Calculated properties

According to r²SCAN, neutral antisite vanadium on the molybdenum sublattice in V₂Mo (space group #227) (24 atoms per supercell) has an average outward movement of the atoms coordinating the defect site of -0.012 angstrom and a displacement d_max of the most displaced host atom of 0.017 angstrom. At the rVV10 level, a neutral Ag vacancy in Ag2InNiF8 (space group P2/m) (24-atom cell) shows an average outward movement of the atoms coordinating the defect site of 0.047 angstrom and a displacement d_max of the most displaced host atom of 0.188 angstrom. At the r²SCAN level, the neutral vanadium vacancy in Ca₂VIr₃ (space group #194) (36 atoms per supercell) shows an average outward movement of the atoms coordinating the defect site of 0.051 angstrom and a displacement d_max of the most displaced host atom of 0.252 angstrom. According to r²SCAN, neutral antisite germanium on the molybdenum sublattice in MoGeO₄ (space group #109) (24 atoms per supercell) has an average outward movement of the atoms coordinating the defect site of -0.072 angstrom and a displacement d_max of the most displaced host atom of 0.089 angstrom. At the r²SCAN level, neutral antisite tantalum on the lithium sublattice in LiTaIrAl (space group #216) (32 atoms per supercell) shows an average outward movement of the atoms coordinating the defect site of 0.045 angstrom and a displacement d_max of the most displaced host atom of 0.052 angstrom. At the r²SCAN level, neutral antisite aluminum on the cadmium sublattice in aluminate sodalite Cd₄Al₆O₁₂Te (46 atoms per supercell) shows an average outward movement of the atoms coordinating the defect site of -0.258 angstrom and a displacement d_max of the most displaced host atom of 0.373 angstrom. According to r²SCAN, the neutral barium vacancy (11-fold site) in Ba₂VS₄ (space group #11) (28 atoms per supercell) has an average outward movement of the atoms coordinating the defect site of 0.057 angstrom and a displacement d_max of the most displaced host atom of 0.274 angstrom. According to GGA-PBEsol, a neutral Ir vacancy in ScTiIrCo (space group F-43m) (32-atom cell) has an average outward movement of the atoms coordinating the defect site of -0.083 angstrom and a displacement d_max of the most displaced host atom of 0.201 angstrom. According to GGA-PBEsol, the neutral antimony vacancy (site 1 of 6) in Ga₆AlAsSb₆ (space group #160) (42 atoms per supercell) has an average outward movement of the atoms coordinating the defect site of -0.548 angstrom and a displacement d_max of the most displaced host atom of 0.916 angstrom. At the r²SCAN level, neutral antisite titanium on the tantalum sublattice (site 1 of 2) in TiTaC (space group #160) (24 atoms per supercell) shows an average outward movement of the atoms coordinating the defect site of -0.010 angstrom and a displacement d_max of the most displaced host atom of 0.016 angstrom. At the r²SCAN level, neutral antisite nickel on the antimony sublattice (5-fold site) in La₂Pd₄NiSb₃ (space group #115) (30 atoms per supercell) shows an average outward movement of the atoms coordinating the defect site of -0.176 angstrom and a displacement d_max of the most displaced host atom of 0.247 angstrom. At the r²SCAN level, a neutral Co vacancy (next to 2 Al, 6 Co and 4 Ti) in Ti2Co3Al3 (space group P4mm) (32-atom cell) shows an average outward movement of the atoms coordinating the defect site of -0.086 angstrom and a displacement d_max of the most displaced host atom of 0.717 angstrom. At the r²SCAN level, neutral antisite aluminum on the chromium sublattice in CrGa₂AlO₆ (space group #146) (40 atoms per supercell) shows an average outward movement of the atoms coordinating the defect site of -0.055 angstrom and a displacement d_max of the most displaced host atom of 0.065 angstrom. At the GGA-PBEsol level, the neutral silicon vacancy in Co₃Si (space group #225) (32 atoms per supercell) shows an average outward movement of the atoms coordinating the defect site of -0.009 angstrom and a displacement d_max of the most displaced host atom of 0.059 angstrom. At the r²SCAN level, neutral antisite yttrium on the tellurium sublattice in YAsTe (space group #129) (48 atoms per supercell) (remark: doubtful: the result may have an error that comes from the set-up or the analysis) shows an average outward movement of the atoms coordinating the defect site of 0.106 angstrom. According to r²SCAN, neutral antisite ruthenium on the iridium sublattice in Hf₃Ru₂Ir (space group #123) (24 atoms per supercell) has an average outward movement of the atoms coordinating the defect site of -0.012 angstrom and a displacement d_max of the most displaced host atom of 0.012 angstrom. At the r²SCAN level, the neutral germanium vacancy (site 4 of 4) in ordered Sn₀.₂₅Si₀.₂₅Ge₀.₅ (space group #26) (32 atoms per supercell) shows an average outward movement of the atoms coordinating the defect site of -0.562 angstrom and a displacement d_max of the most displaced host atom of 2.436 angstrom. According to r²SCAN, neutral antisite titanium on the palladium sublattice (site 3 of 5) in ordered Zr₀.₅Ti₀.₅Pd₇ (space group #123) (32 atoms per supercell) has an average outward movement of the atoms coordinating the defect site of -0.033 angstrom and a displacement d_max of the most displaced host atom of 0.062 angstrom. According to r²SCAN, a neutral Ca vacancy in Ca2Mg5Y (space group I4/mmm) (32-atom cell) has an average outward movement of the atoms coordinating the defect site of -0.152 angstrom and a displacement d_max of the most displaced host atom of 0.454 angstrom. At the r²SCAN level, the neutral oxygen vacancy (site 3 of 8) in ordered Mg₀.₆₂₅Zn₀.₃₇₅O (space group #6) (32 atoms per supercell) shows an average outward movement of the atoms coordinating the defect site of -0.056 angstrom and a displacement d_max of the most displaced host atom of 0.326 angstrom. At the r²SCAN level, the neutral niobium vacancy in TaNb₂W₅ (space group #139) (32 atoms per supercell) shows an average outward movement of the atoms coordinating the defect site of -0.037 angstrom and a displacement d_max of the most displaced host atom of 0.043 angstrom. At the r²SCAN level, neutral antisite aluminum on the zirconium sublattice (site 1 of 3) in Zr₃CrAl₂C₂ (space group #156) (32 atoms per supercell) shows an average outward movement of the atoms coordinating the defect site of -0.014 angstrom and a displacement d_max of the most displaced host atom of 0.140 angstrom. At the HSE level, the neutral fluorine vacancy (next to 1 Ca, 8 F, 2 La and 1 Na) in NaCaLaF₆ (space group #143) (27 atoms per supercell) shows an average outward movement of the atoms coordinating the defect site of -0.006 angstrom and a displacement d_max of the most displaced host atom of 0.061 angstrom. At the r²SCAN level, a neutral Cu vacancy in Ti2Pt2Cu2InAl (space group P-4m2) (32-atom cell) shows an average outward movement of the atoms coordinating the defect site of -0.026 angstrom and a displacement d_max of the most displaced host atom of 0.090 angstrom.